Within optB88-vdW, a Sb atom occupying a Sn lattice site (site 3 of 3) in Sn₄Pd in C2/m (1 in 24) is found to have a density of electronic states g(E) within roughly 0.4 eV on either side of the Fermi level of 0.458 states/eV per atom.